We ran r2SCAN+rVV10 on a (001) MgO/CaO superlattice in the rock-salt structure (3/1 cation-layer repeat, stress σ = 0, SG P4/mmm, axes a_pc ≤ b_pc) (remark: not checked against measurements) and found that its cell length a is 4.401 Å, its length of lattice vector b is 4.401 Å, its lattice parameter c is 4.334 Å and its cell volume per formula unit is 20.99 Å^3.